DFT results

PBEsol ΔSCF on r²SCAN geometries run on rhombohedral LaAlO3, Bi on Al's site, charge 0, atom: Al with 6 O at 1.78 to 1.95 Å, 3.8 Å from the defect (remark: such values missed their lab check, which had only other elements) finished: core-level Al 2p binding-energy shift (relative to the perfect crystal) = -0.29 eV
LAK ΔSCF on r²SCAN geometries run on amorphous Al2O3 between TaN(001) electrodes, Al atom (bonded to 3 O at 1.85 to 1.90 Å and 1 Ta at 2.71 Å; 2.4 Å into the amorphous Al2O3 from the electrode's outer plane) in a stack (remark: atoms' shifts narrowly missed their lab check; one small model of the interface; the stack has a lower, rebuilt form; the shift's zero is unsure by a few tenths of an eV; the frozen core made Al's shifts 12% off in test molecules) finished: core-level Al 2p binding-energy shift (relative to the mean line 3 to 5.5 Å from the metal in the amorphous Al2O3) = -1.48 eV